Q: What does ωB97X-D3(BJ) give for the vapor-phase conversion of Al(CH3)3 and Si2H6 into AlH(CH3)2 and CH3SiH2SiH3 by exchange of ligands?
A: The Al-H distance (new bond in the first product) is 1.59 Å, the Al-H Mayer bond order (new bond in the first product) is 0.94, the Hirshfeld charge on the Al in the first product is 0.55 e, the Si-C distance (new bond in the second product) is 1.88 Å, the Si-C Mayer bond order (new bond in the second product) is 1.11 and the Hirshfeld charge on the Si at the reaction site in the second product is 0.23 e.

Task: estimate the ωB97X-D3(BJ) result for the gas-phase reaction Hf(MeCp)2(CH3)2 + SiH3NHSiH3 → Hf(N(SiH3)2)(MeCp)(CH3)2 + MeCpH (second reactant: a molecular model of an imide bridge; surface modeled: silicon nitride; MeCpH: 1-methylcyclopentadiene).
Answer: activation entropy at 298 K and 1 bar (from separated reactants, singlet path) -208.6 J/(mol K) and zero-point contribution to the activation enthalpy (from separated reactants, singlet path) -7.2 kJ/mol

Q: What does r²SCAN ΔSCF on r²SCAN+rVV10 geometries give for a Si atom (in C3H9O3Si; bonded to 3 C, and to O of the surface) of the adsorbed product of the step O-SiMe3* + O3 → O-SiMe2(CH2-OOOH)* (earlier: SiMe3(NMe2) binds at O-H and loses NMe2 as HNMe2) on α-cristobalite SiO2(101) with 4.9 single silanols per nm² (coverage 0.61 per nm²) (remark: its lab check passed, but had no case like this; the product may have lower forms)?
A: The core-level Si 2p3/2 binding energy (from the vacuum level of the adsorbate-free surface, calibrated to one measured line) is 106.71 eV, the core-level Si 2p3/2 binding-energy shift (relative to the substrate's own line) is -1.93 eV, the initial-state part of the Si 2p3/2 shift (relative to the substrate's own line) is -1.57 eV and the final-state (screening) part of the Si 2p3/2 shift (relative to the substrate's own line) is -0.36 eV.

Task: estimate the rev-vdW-DF2 result for an ordered monolayer of the thiol C4H10S (R-SH → RS* + ½ H2, R = butyl) on bare Ta(110) substrate (4.35 molecules per nm², 1 per cell) (remark: not checked against measurements).
Answer: reaction energy per molecule (from the uncoated surface and the gas, negative if favourable) -3.03 eV, reaction energy per area (from the uncoated surface and the gas, negative if favourable) -13.2 eV/nm² and work function of the uncoated surface 5.01 eV

Q: What does r2SCAN meta-GGA give for Cl on Si's site in ZrSi2 (Cmcm) (the 4c Si site whose nearest neighbor is Si at 2.39 Å) (remark: not checked against measurements)?
A: The formation energy relative to that of Cl's most stable site (extreme Zr-rich limit, where a native defect costs no energy) is 0.13 eV, the formation energy relative to that of Cl's most stable site (extreme Si-rich limit, where a native defect costs no energy) is 0.13 eV and the formation energy relative to that of Cl's most stable site (chemical potentials midway between their two extremes) is 0.13 eV.

Q: What does PBE0-D3(BJ)/SMD//B3LYP-D4 with no outer waters give for the aqueous conversion of [Ti(C8H5O4)(OH)3(H2O)2] (distorted octahedral, singlet, ligand bound by 1 carboxyl O, protonated at carboxyl O) to [Ti(C8H5O4)(OH)3(H2O)] (octahedral, singlet, ligand bound by 2 carboxyl O, protonated at carboxyl O) (balanced by liquid water; ligand, in any protonation state: phthalate) (remark: not checked against measurements)?
A: The standard Gibbs energy change at 25 °C is -7.0 kJ/mol.

Task: estimate the LAK on r²SCAN geometries result for an H atom (of a hydroxyl; nearest O at 1.008 and 1.55 Å; its O has Ga at 1.95 Å (which has 3 O), In at 2.14 Å (6 O)) at interstitial H (charge -1; as a hydroxyl; nearest metals Ga at 2.4 Å, In at 2.5 Å, Ga at 2.8 Å, Ga at 2.9 Å and In at 3.0 Å) in non-crystalline In–Ga–Zn oxide with [In]:[Ga]:[Zn] = 1:2:1 (remark: such values missed their lab check, which had only other elements; a learned potential made the glass; it may ionize in a larger cell; metals trap two of the electrons, and in HSE06 such forms are almost never as stable as charge +1; includes a lasting rearrangement of the glass).
Answer: quadrupole coupling C_Q of ²H 0.174 MHz and field-gradient asymmetry η 0.08

Q: What does r²SCAN+rVV10 give for one Mn atom on free-standing monolayer 1H-WS2 with two neighbouring S vacancies in the upper face (where it lands from below) (remark: this method missed its lab check)?
A: The height above the sheet's mid-plane is -3.22 Å.

Q: What does r2SCAN meta-GGA give for silicon atom replacing nickel at the Σ3 [1-10](111) symmetric tilt grain boundary in NiAl of CsCl type (one solute atom per 0.57 nm²) (remark: not checked against measurements)?
A: The segregation energy from a substitutional site in bulk NiAl (negative if bound) (most stable site) is -1.30 eV.

Q: What does scalar-relativistic Hartree-Fock give for an isolated neutral He–W atom pair (lowest electronic state found, head-on collision, by centre-of-mass energy) (remark: not checked against measurements)?
A: The distance of closest approach (at 300 eV) is 0.4728 Å, the distance of closest approach (at 1000 eV) is 0.2976 Å and the distance of closest approach (at 3000 eV) is 0.1829 Å.

Task: estimate the r2SCAN meta-GGA result for an O atom (of a hydroxyl; neighbours Ga at 1.85 Å (which has 4 O), Zn at 2.18 Å (5 O); H at 0.972 Å; 0.97 Å from the defect) at interstitial H (charge +1; as a hydroxyl; nearest metals Ga at 2.4 Å, Zn at 2.5 Å, Ga at 3.1 Å, In at 3.2 Å and Zn at 3.7 Å) in non-crystalline In–Ga–Zn oxide with [In]:[Ga]:[Zn] = 3:2:1 (remark: not checked against measurements; a learned potential made the glass; without the cell's charged background, about 0.2 eV higher per unit of positive charge; with the core hole its sign may differ).
Answer: initial-state O 1s binding-energy shift (relative to its element's mean in the defect-free film) 0.94 eV and initial-state O 1s binding-energy shift (relative to the same atom without the defect) 1.34 eV

Task: estimate the LAK on r²SCAN geometries result for an O atom (neighbours Ga at 1.87 Å (which has 4 O), In at 2.16 Å (5 O), Zn at 2.26 Å (5 O), In at 2.34 Å (5 O); 2.39 Å from the defect) at an O vacancy (charge +2; the missing O was bonded to 3 In and 1 Zn; nearest metals Zn at 1.7 Å, In at 2.2 Å, In at 2.3 Å, Ga at 3.1 Å and Ga at 3.3 Å) in amorphous form of InGaZnO4 (remark: such values missed their lab check; a learned potential made the glass; includes a lasting rearrangement of the glass).
Answer: quadrupole coupling C_Q of ¹⁷O -3.12 MHz and field-gradient asymmetry η 0.36